Computed values

Mo4Rh8Co3Ni (Cm) by vdW-DF-C09 (remark: doubtful: the run may have ended in a false, metastable or unconverged electronic or spin state) → net magnetic moment μ 0.03 μB per atom
ordered Sn0.8Ge0.2Te (R-3m) by PET-OMat-S (machine-learned potential) → enthalpy of formation -0.25 eV per atom